With HSEsol, we obtain for the (110) facet of YAlSi in I4₁md, No. 109 (7.2 Å film) a computed band gap of 0.00 eV.

Calculations on RbCeSe2 in R-3m with r²SCAN+SOC yield a computed band gap of 0.76 eV.